DFT results

With r2SCAN meta-GGA, we obtain for LiZnAlS3 (Cc) (remark: without LO-TO splitting) a highest-frequency Γ mode without LO–TO splitting of 474 cm^-1.
Calculations on η-Hf3N2 (R-3m) with r2SCAN meta-GGA yield a B$_{0}$ of 223 GPa.
Calculations on AcAs (Fm-3m) with HSE06 hybrid DFT (remark: without LO-TO splitting) yield a highest-frequency Γ mode without LO–TO splitting of 103 cm^-1.
With r2SCAN meta-GGA, we obtain for CsSr$_{2}$LaNi$_{8}$P$_{8}$ (P4/nmm) a volume per atom of 17.6 A^3/atom.